Calculated properties

crystal & case & method & remark & result \\
\hline
(10-10) surface of β-Si3N4 terminated by NH2 (4.5 nm⁻²) and NH (4.5 nm⁻²) & etch step (*N)2SiF2 + HF(g) → (*N)SiF3 + *NH (HF breaking the Si-N back bond; once the site has reacted with 1 HF), A_cell = 1.32 nm² & RPBE//r2SCAN+rVV10 & r2SCAN+rVV10 missed its lab check on barriers & activation barrier (from the adsorbed state) 1.83 eV; transition-state energy (relative to the separated reactants) 1.27 eV; reverse barrier 1.91 eV \\
H-terminated Ge(110) & reaction Ga(CH3)3(g) + H* → Ga(CH3)2* + CH4(g) (exchange with a surface group; the two bonds swap partners) at a surface Ge atom, in-plane supercell area 1.36 nm² & ωB97M-V//r2SCAN+rVV10 with a CCSD(T) cluster correction & not checked against measurements & activation barrier (from the adsorbed state) 1.31 eV; transition-state energy (relative to the separated reactants) 0.85 eV; reverse barrier (from the adsorbed products) 2.10 eV; overall barrier (largest rise from any state to a later one, desorption included) 1.31 eV \\
amorphous SiO2 with a free OH density of 1.4 nm⁻² & etch step (*O)SiF3 + HCl(g) → *OH + SiClF3(g) (HCl breaking the last Si-O back bond; once the site has reacted with 2 HF), surface Si with pre-reaction bonds to F of 1.56, 1.57 and 1.58 Å and to O of 1.59 Å, of which the 1.59 Å one breaks, lateral cell area 1.45 nm² & HSE06-D3(BJ)//r2SCAN+rVV10 & r2SCAN+rVV10 missed its lab check on barriers; one patch of a glass that a learned potential made; one site of one small amorphous model; the surface is metastable, as it has a lower form & activation barrier (from the adsorbed state) 1.31 eV; transition-state energy (relative to the separated reactants) 1.07 eV; reverse barrier (from the adsorbed products) 0.93 eV; overall barrier (largest rise from any state to a later one, desorption included) 1.31 eV \\
Cl/Si(100)-(2×1) with Cl-Si-Si-Cl dimers & etch step (*Si)2(*SiCl)SiCl → the surface without it + SiCl2(g) (SiCl2 leaving, with its neighbour's Cl; doped with As; As in place of a subsurface Si, two bonds from the site), A_cell = 1.18 nm² & RPBE//r2SCAN+rVV10 & r2SCAN+rVV10 missed its lab check on barriers; a state is metallic, and so sensitive to the k-mesh; for the first to leave a perfect terrace; for very heavy doping, and the dopant's effect is uncertain by about 0.1 eV; the products lie above the transition state; the saddle covers only part of the step & activation barrier 1.80 eV; overall barrier (largest rise from any state to a later one, desorption included) 3.39 eV \\
(100)-(2×1) Si0.5Ge0.5 with one H on each dimer atom & etch step Cl2(g) → Cl (on a further Ge) + Cl (on a further Si), with the surface's Si-Ge parted (the first reaction of Cl2 near the Si-Ge dimer bond of (*Ge)2(*GeH)SiH), near the site: one Ge atom starts bonded to H at 1.54, Si at 2.40, Si at 2.41, Si at 2.44 Å, 1.22 nm² cell & r2SCAN+rVV10 & this method missed its lab check on barriers; another bond may react more easily; one random arrangement of the alloy & activation barrier (from the adsorbed state) 0.29 eV; transition-state energy (relative to the separated reactants) 0.03 eV; reverse barrier 3.31 eV; overall barrier (largest rise from any state to a later one) 0.29 eV \\
hydroxylated β-Ga2O3(010) facet with 5.8 terminal OH and 5.8 bridging OH per square nanometre & reaction O-H* + SiH3(NiPr2) → O-SiH3* + HNiPr2 (first ligand exchange), A_cell = 1.37 nm² & HSE06-D3(BJ)//r2SCAN+rVV10 & r2SCAN+rVV10 missed its lab check on barriers; other bonds change too & activation barrier (from the adsorbed state) 0.44 eV; transition-state energy (relative to the separated reactants) -0.38 eV; reverse barrier (from the adsorbed products) 0.86 eV; overall barrier (largest rise from any state to a later one, desorption included) 0.53 eV \\
hydroxylated Y2O3 (bixbyite) (111), 3.1 bridging OH/nm^2 & reaction O-H* + O-Y(C5H5)2* → (O)2Y(C5H5)* + CpH (later ligand exchange; following O-H* + YCp3 → O-Y(C5H5)2* + CpH; the grafted Y is bonded to one O and one OH of the surface), in-plane supercell area 1.94 nm² & r2SCAN+rVV10 & this method missed its lab check on barriers & activation barrier 1.80 eV; reverse barrier (from the adsorbed products) 0.12 eV \\
clean (110) surface of GaAs & reaction NH3(g) → NH2* + H* (dissociative adsorption; NH2 goes to the Ga atom and H to the As atom) at two bonded surface atoms (bare Ga and bare As), in-plane supercell area 1.35 nm² & RPBE//r2SCAN+rVV10 & r2SCAN+rVV10 missed its lab check on barriers & activation barrier (from the adsorbed state) 2.10 eV; transition-state energy (relative to the separated reactants) 1.39 eV; reverse barrier 1.03 eV \\
amorphous Si2N2O with 1.7 NH2, 3.4 OH and 3.4 NH per nm² & etch step (*N)(*O)2Si(OH) + H2O(g) + H2O(g) → (*O)2Si(OH)2 + *NH + H2O(g) (H2O breaking the Si-N back bond, with a second H2O as the proton's relay), at the Si that starts bonded to O at 1.62, O at 1.63, O at 1.63 and N at 1.71 Å, whose 1.71 Å bond breaks, 1.18 nm² cell & r2SCAN+rVV10 & this method missed its lab check on barriers; a higher saddle may lie on the way; a lower path may exist; its edge-sharing tetrahedra may be unusually reactive; one patch of a glass that a learned potential made; one site of one small amorphous model; the surface is metastable, as it has a lower form & activation barrier (from the adsorbed state) 1.90 eV; transition-state energy (relative to the separated reactants) 0.29 eV; reverse barrier (from the adsorbed products) 1.31 eV \\
bare InP(110) & reaction N2H4 → NHNH2* + H* (dissociative adsorption), 1.47 nm² cell & rev-vdW-DF2//r2SCAN+rVV10 & r2SCAN+rVV10 missed its lab check on barriers & activation barrier (from the adsorbed state) 1.48 eV; transition-state energy (relative to the separated reactants) 0.28 eV; reverse barrier 0.82 eV \\
bare Ag(111) surface & reaction N2H4 → NHNH2* + H* (dissociative adsorption), in-plane supercell area 1.15 nm² & rev-vdW-DF2//r2SCAN+rVV10 & r2SCAN+rVV10 missed its lab check on barriers & activation barrier (from the adsorbed state) 1.69 eV; transition-state energy (relative to the separated reactants) 1.11 eV; reverse barrier 0.28 eV \\
ScF3(100) at its fivefold site & ligand transfer F* + BBr3 → Br* + BFBr2, which hands Br to a top Sc atom (originally bonded to 5 F), 1.62 nm² slab cell & r2SCAN+rVV10 & this method missed its lab check on barriers; a higher saddle may lie on the way; a lower path may exist; the saddle covers only a later part of the step & activation barrier (from the adsorbed state) 0.26 eV; transition-state energy (relative to the separated reactants) -1.23 eV \\
(0001) surface of LaF3 & ligand transfer F* + AlCl2(CH3) → Cl* + AlFCl(CH3), which hands Cl to a top La atom (originally bonded to 9 F), 1.33 nm² slab cell & rev-vdW-DF2//r2SCAN+rVV10 & r2SCAN+rVV10 missed its lab check on barriers; a higher saddle may lie on the way; a lower path may exist; other bonds change too & activation barrier (from the adsorbed state) 0.86 eV; transition-state energy (relative to the separated reactants) -1.05 eV; reverse barrier (from the adsorbed products) 1.36 eV; overall barrier (largest rise from any state to a later one, desorption included) 2.10 eV \\
GaN (0001) slab carrying 0.75 F per top Ga & ligand transfer F* + SiHCl(CH3)2 → Cl* + SiHF(CH3)2, which hands Cl to a top Ga atom (originally bonded to 3 N and 3 F), 1.40 nm² slab cell & ωB97M-V//r2SCAN+rVV10 & r2SCAN+rVV10 missed its lab check on barriers; a barrierless path may exist; a higher saddle may lie on the way; the polar slab has an unscreened field & activation barrier (from the adsorbed state) 0.38 eV; transition-state energy (relative to the separated reactants) -0.99 eV; reverse barrier (from the adsorbed products) 0.95 eV \\
hydroxyl-terminated α-Al2O3(0001), 15.3 bridging OH per nm² & reaction O-H* + O-AlBr2* → (O)2AlBr* + HBr (later ligand exchange; following O-H* + AlBr3 → O-AlBr2* + HBr; the grafted Al is bonded to one O and two OH of the surface), in-plane supercell area 1.37 nm² & HSE06-D3(BJ)//r2SCAN+rVV10 & r2SCAN+rVV10 missed its lab check on barriers & activation barrier 0.47 eV; reverse barrier (from an intermediate) 0.19 eV; overall barrier (largest rise from any state to a later one, desorption included) 0.87 eV \\
otherwise bare Si(001)-2×1 surface with a full top layer of As atoms & reaction Ga (adatom) + As (top layer) → Ga (top layer) + As (adatom) (an adatom's exchange into the top layer), in-plane supercell area 2.36 nm² & rev-vdW-DF2//r2SCAN+rVV10 & not checked against measurements & activation barrier 1.49 eV; reverse barrier 1.03 eV \\
otherwise H-covered 3C-SiC(001)-2×1 & reaction SiHCl3(g) → SiHCl2* + Cl* (dissociative adsorption) at the two atoms of one dimer (bare Si and bare Si), in-plane supercell area 1.52 nm² & RPBE//r2SCAN+rVV10 & r2SCAN+rVV10 missed its lab check on barriers & activation barrier (from the adsorbed state) 0.09 eV; transition-state energy (relative to the separated reactants) 0.38 eV; reverse barrier 2.04 eV; overall barrier (largest rise from any state to a later one) 0.38 eV \\
hydroxylated monoclinic HfO2(-111), with 2.3 terminal OH and 2.3 bridging OH per nm² & reaction O-H* + ZnCl2 → O-ZnCl* + HCl (first ligand exchange), A_cell = 1.31 nm² & rev-vdW-DF2//r2SCAN+rVV10 & r2SCAN+rVV10 missed its lab check on barriers & activation barrier (from the adsorbed state) 2.11 eV; transition-state energy (relative to the separated reactants) -0.01 eV; reverse barrier (from the adsorbed products) 0.09 eV \\
amorphous-phase GeS2 & reaction S-S + HBr → S-Br + H-S of one molecule with one S-S bond, bond with min. E_TS among those tested & rev-vdW-DF2 on r2SCAN+rVV10 geometries & barely checked against measurements; a learned potential made the glass; probably about 0.2 eV too low, to judge by coupled cluster on molecules & activation barrier (from the molecule's lowest state beside the bond) 0.94 eV \\
pristine AlN(11-20) & reaction Ga(C2H5)3(g) → Ga(C2H5)2* + C2H5* (dissociative adsorption; Ga(C2H5)2 goes to the N atom and C2H5 to the Al atom) at two bonded surface atoms (bare Al and bare N), A_cell = 1.07 nm² & rev-vdW-DF2//r2SCAN+rVV10 & r2SCAN+rVV10 missed its lab check on barriers; a lower path may exist & activation barrier (from the adsorbed state) 0.45 eV; transition-state energy (relative to the separated reactants) -1.95 eV; reverse barrier 0.09 eV \\
hydroxylated rutile SnO2(110) with 4.7 on-top OH and 4.7 bridging OH per square nanometre & reaction O-H* + O-Sn(OH)3* → (O)2Sn(OH)2* + H2O (condensation; following O-H* + SnCl4 → O-SnCl3* + HCl and then O-SnCl3* + H2O → O-SnCl2(OH)* + HCl and then O-SnCl2(OH)* + H2O → O-SnCl(OH)2* + HCl and then O-SnCl(OH)2* + H2O → O-Sn(OH)3* + HCl; the grafted Sn is bonded to one O and one OH of the surface), in-plane supercell area 1.29 nm² & r2SCAN+rVV10 & not checked against measurements; sensitive to the slab's thickness & activation barrier 0.08 eV; overall barrier (largest rise from any state to a later one, desorption included) 1.36 eV \\
bare Co(0001) surface & reaction Ti(NMe2)4 → Ti(NMe2)3* + NMe2* (dissociative adsorption), in-plane supercell area 0.84 nm² & r2SCAN+rVV10 & this method missed its lab check on barriers; crowded by its periodic images & activation barrier (from the adsorbed state) 0.52 eV; transition-state energy (relative to the separated reactants) -1.78 eV; reverse barrier 0.33 eV; overall barrier (largest rise from any state to a later one) 0.52 eV \\
clean (100) surface of TiN & reaction WCl5 → WCl4* + Cl* (dissociative adsorption), in-plane supercell area 1.16 nm² & rev-vdW-DF2//r2SCAN+rVV10 & r2SCAN+rVV10 missed its lab check on barriers; its electronic state is in doubt & activation barrier (from the adsorbed state) 0.92 eV; transition-state energy (relative to the separated reactants) -4.26 eV; reverse barrier 0.99 eV \\